DFT results

[DFT (r2SCAN)] Co1 Si2 (Fm-3m, cubic), one Ar atom captured by the Si monovacancy, argon with 4 Co and 6 Si in its coordination shell: shortest Ar-Co distance = 2.38 Å, shortest Ar-Si distance = 2.83 Å, distance of Ar from the nearest ideal Si site (a vacated one) = 0.00 Å